{"formula": "AlNbO4", "sg": "#65", "xc": "MACE-MPA-0+D3(BJ) (machine-learned potential)", "lowest zone-center optical phonon frequency (negative if imaginary) [cm⁻¹]": 50.28}
{"formula": "LiMgCuSn", "sg": "F-43m", "xc": "GGA-PBEsol", "lowest zone-center optical phonon frequency (negative if imaginary) [cm⁻¹]": 129.5, "electron-phonon interaction constant lambda": 0.235, "average distance an electron travels between collisions at 300 K [nm]": 18.78}